Calculated properties

- Cr4GeSe8 in F-43m: r²SCAN mass per unit volume 5.25 g/cm3, decomposition energy (negative if stable) 14 meV/atom, E_coh 3.63 eV/atom, D(E_F) 0.06 per eV per atom
- Sc2GeTe4 in C2/m, (100) surface plane: r²SCAN IP 4.99 eV
- RbAuTe in P63/mmc: r2SCAN+rVV10 magnetic moment per atom 0.00 μB per atom
- palmierite-type Ba3V2O8: r2SCAN+rVV10 magnetic moment per atom 0.00 μB per atom